First-principles data

Q: What does LDA on r2SCAN geometries give for slip by 1/2[1-10] on (110) in ZrC (Fm-3m) (remark: not checked against measurements)?
A: The unstable stacking energy, atoms relaxed only perpendicular to the fault plane is 2409 mJ/m².